DFT results

According to r²SCAN+rVV10, the polar Pca2₁ phase of HfO2 with 3.12 cat.% Ba and 3.12 cat.% Mo (zero external stress, one Hf30BaMoO64 SQS supercell, one domain, index 1 for the long axis and 3 for the polar axis, pointing along P relative to fluorite) (remark: not checked against measurements) has an e31 of -2.52 C/m2, an e32 of -1.63 C/m2, an e15 of -0.30 C/m2 and an e24 of 0.73 C/m2.